Calculated properties

[r²SCAN] Pb3TiSn2O9 (P3m1), Bi substituting for Pb (site 3 of 3), 1 in 6: substitution energy = 2.06 eV
[AM05] Y3GaSe4S2 (P1) (remark: doubtful: it includes the strain energy of another functional's geometry): formation energy = -1.69 eV per atom